Calculated properties

formula & symmetry & case & theory & remark & result \\
\hline
rhombohedral Ga3 O8 Sc1 Zn2 & R3̄m & - & SevenNet-0 (machine-learned potential) & - & volume per atom 11 Å³/atom \\
monoclinic Ga1 In3 P1 Sb3 & Pm & - & SOGGA & - & ΔEf 0.0 eV per atom \\
MgSeO4 & I-4 & - & revTPSS & - & calculated E_gap 4.4 eV \\
cubic Ag3 Hf1 Na1 Se4 & P4̄3m & - & HSE06 & - & calculated E_gap 2.1 eV \\
MgAg2Cu & I4/mmm & +2.4% biaxial strain in the (110) plane & vdW-DF3-opt1 & - & density of states within about 0.2 eV of the Fermi energy 0.297 states/eV per atom; average band velocity magnitude at EF 12.10 10⁵ m/s; mean in-plane stress σ∥ (positive = tensile) 3.600 GPa \\
Cs2RbAsF6 & Fm-3m & +0.8% uniaxial strain along [110] & HSE06+BSE & - & binding energy Eb of the lowest-energy direct exciton 1.439 eV; excitation energy of the lowest-lying bright excitonic state 4.372 eV; index of refraction at 589 nm (excitons included) 1.666 \\
rhombohedral As4 Rh4 S3 Se1 & R3 & - & HSE06 & - & calculated E_gap 1.8 eV \\
trigonal Be1 Cd5 Se2 Te4 & P3m1 & - & PBEsol & doubtful: the gap is so narrow that the bands may be inverted & harmonic mean of the directional hole effective masses 0.175 m0 \\